compound  symmetry  theory  result
Sr5Si2As  I4/mcm, #140  r²SCAN  bulk modulus 36 GPa
La4RhSn2  P21/m, #11  r²SCAN  mean Bader charge (La) 1.21 e; mean Bader charge (Rh) -1.45 e; mean Bader charge (Sn) -1.70 e
Zn2P2O7  C2, #5  r2SCAN with spin–orbit coupling  valence spin splitting 0.00 meV; conduction spin splitting 0.00 meV
Cu2AgSn  Fm-3m, #225  r²SCAN  volume 15.6 Å³/atom